Computed values

Task: estimate the GGA-PBEsol result for NbMgCaN3 (C2).
Answer: harmonic average of the effective mass of holes over crystal directions 0.594 mₑ and highest zone-center phonon frequency of the computed cell 801.5 cm-1

Q: What does r2SCAN meta-GGA give for Al3Ga2IrSc3 (10-10) (P-62m) (11.5 Å thick)?
A: The work function φ is 3.59 eV.